| formula | space group | method | remark | excess enthalpy over a mechanical mixture of Fm3̄m TiCo₂Al and Fm3̄m NbCo₂Al [meV atom⁻¹] |
|---|---|---|---|---|
| tetragonal Al₂Co₄NbTi | No. 123 | RPA@PBEsol | doubtful: it includes the strain energy of another functional's geometry | 21.82 |
| cubic Al₄Co₈NbTi₃ | No. 221 | DFT-PBEsol | doubtful | 0.220 |